Computed values

bare β-Ga2O3(010), surface Ga atom (bonded to 5 O, and to O of the adsorbate; 1.6 Å below the adsorbate-free surface's top heavy atom) beside intact adsorbed HCOOH, coverage 0.73 per nm² by PBEsol ΔSCF on r²SCAN+rVV10 geometries (remark: its lab check passed, but had no case like this; the surface is metastable, as it has a lower form; at best metastable, as a reacted form is lower; a bond of the surface opens) -> gallium 2p3/2 core-electron binding energy shift (ΔCEBE) from the same level in the substrate 0.06 eV